compound & space group & case & theory & remark & result \\
\hline
ScIrCoB2 & I-4m2 & - & r²SCAN & - & atomic volume 11.2 Å^3/atom \\
Zr$_4$Pt$_4$SiGe$_3$ & Pm & - & PET-OMAD-S (machine-learned potential) & - & modulus of rigidity (Hill average) 79.33 GPa; VRH-averaged elastic modulus E 205.6 GPa; polycrystalline Poisson's ratio ν (Hill average) 0.296; isotropic aggregate V$_P$ 4.856 km/s; S-wave velocity of the polycrystalline material 2.615 km/s; Debye temperature from elastic constants 340.7 K \\
elemental bromine (Br) & Cmce & at 1 gigapascals & LDA & doubtful & directional harmonic mean hole mass ⟨1/m$_h$*⟩⁻¹ 1.455 m₀ \\
Ni5Cu3 & Cmmm & - & SevenNet-0 (machine-learned potential) & - & atomic volume 11.2 Å^3/atom \\
Co$_5$Ni$_3$ & Cmmm & - & MN15-L & - & DOS within ~0.2 eV of E$_F$ 0.896 states/eV per atom; spin polarization around the Fermi energy -73.23 %; largest on-site spin moment 2.066 Bohr magnetons \\
A15 V$_3$Pd & Pm$\bar{3}$n & +1.5% axial strain along [111] at fixed cross-section & r²SCAN & - & nearest-neighbor distance averaged over all atoms 2.471 Å; d$_{min}$(V–first shell) 2.402 Å; first-shell V bond distance (max.) 2.970 Å \\
Na2InBiBr6 & R3 & - & GGA-PBEsol & doubtful & effective mass of electrons 0.79 m₀ \\
SrCaBi$_4$O$_8$ & Cm & - & RS-DDH & - & calculated direct band gap 4.259 eV \\